Computed values

| Crystal | Case | Functional | Distance from the I atom to its nearest neighbour, Ga (charge 0) [Å] | Displacement of the I atom from the lattice site (charge 0) [Å] |
|---|---|---|---|---|
| cubic gallium antimonide | I replacing Sb (I_{Sb}) | r²SCAN+rVV10 | 2.74 | 0.98 |